Computed values

cadmium gallium oxide spinel, uniaxially strained by -1% along [110]
functional: GFN1-xTB (tight binding)
strain energy: 0.302 meV per atom
applied uniaxial stress (σ > 0 for tension): -0.814 GPa

RuMoSr₂Ba₂O₈ (#38), (001) biaxial strain, ε = +1%
functional: SevenNet-l3i5 (machine-learned potential)
strain energy: 2.066 meV per atom
average in-plane normal stress (+ tensile, − compressive): 2.088 GPa

ordered SrZr₀.₅Ti₀.₅O₃ (#87), (001) biaxial strain, ε = -0.75%
functional: rigid-ion Morse (force field)
strain energy: 1.220 meV per atom
average in-plane normal stress (+ tensile, − compressive): -2.005 GPa

AgLiS (Cmcm), +2% biaxial strain in the (010) plane
functional: PBE+D3(BJ)
strain energy: 1.754 meV per atom
average in-plane normal stress (+ tensile, − compressive): 0.822 GPa

ordered Mg₀.₅Zn₀.₅SnO₃ (#146), (0001) biaxial strain, ε = +0.75%
functional: rigid-ion Morse (force field)
strain energy: 1.356 meV per atom
average in-plane normal stress (+ tensile, − compressive): 2.534 GPa

ordered W₀.₅Mo₀.₅S₁.₇₅Se₀.₂₅, two-dimensional crystal, biaxially strained in plane by +0.5%
functional: PET-OMat-S (machine-learned potential)
strain energy: 0.694 meV per atom
avg. in-plane σ2D (tension > 0): 0.748 N/m

Sn₄Ag₄LaGd (#99), (110) biaxial strain, ε = -1%
functional: SevenNet-0 (machine-learned potential)
strain energy: 1.049 meV per atom
average in-plane normal stress (+ tensile, − compressive): -0.669 GPa

ordered Hg₀.₂₅Zn₀.₇₅S (#156), (0001) biaxial strain, ε = +1.5%
functional: PET-OMat-S (machine-learned potential)
strain energy: 3.456 meV per atom
average in-plane normal stress (+ tensile, − compressive): 1.674 GPa

FeCo (#25), (001) biaxial strain, ε = -3%
functional: PBEsol
remark: doubtful
strain energy: 29.16 meV per atom

Fe₃GeS₄O (#187), (0001) biaxial strain, ε = +2.4%
functional: MACE-MPA-0 (machine-learned potential)
strain energy: 7.584 meV per atom
average in-plane normal stress (+ tensile, − compressive): 2.563 GPa

NiCo₅HfGe₆ (#35), uniaxially strained by +1.5% along [100]
functional: SevenNet-l3i5 (machine-learned potential)
strain energy: 1.461 meV per atom
applied uniaxial stress (σ > 0 for tension): 2.338 GPa

GeSiN₂O (#8), (001) biaxial strain, ε = -1.2%
functional: AM05
strain energy: 3.365 meV per atom
average in-plane normal stress (+ tensile, − compressive): -3.396 GPa